Calculated properties

## Ba$_3$BN$_3$ in P4/mmm, no. 123, free holes
r²SCAN+SOC results
remark: The undoped crystal's own electrons and holes change the coefficient by 10 μV/K or more up to 10¹⁸ per cm³ at 600 K and up to 10¹⁹ at 900 K, and the second set's often at heavier doping and lower temperature too. Those values hang on the gap, and on giving electrons and holes the same relaxation time. r2SCAN usually makes a gap too narrow. HSE06 gives these bands a gap of 1.31 eV
(S²σ/τ)_max at T = 300 K subject to abs(S) ≥ 100 μV/K: 16 ×10¹⁰ W/(m K² s)

## wurtzite InSb, electron transport
HSE06+SOC results
(S²σ/τ)_max at T = 300 K subject to abs(S) ≥ 100 μV/K: 0.46 ×10¹⁰ W/(m K² s)
(S²σ/τ)_max at T = 600 K subject to abs(S) ≥ 100 μV/K: 1.5 ×10¹⁰ W/(m K² s)

## MgGaAlSe4 in I-4, electrons
r²SCAN+SOC results
maximum PF/τ at 300 K: 5.8 ×10¹⁰ W/(m K² s)
maximum PF/τ at 600 K: 19 ×10¹⁰ W/(m K² s)
maximum PF/τ at 900 K: 34 ×10¹⁰ W/(m K² s)

## ReGaSi in P4/nmm, holes
HSE06+SOC results
maximum PF/τ at 300 K: 6.4 ×10¹⁰ W/(m K² s)
maximum PF/τ at 600 K: 17 ×10¹⁰ W/(m K² s)
maximum PF/τ at 900 K: 30 ×10¹⁰ W/(m K² s)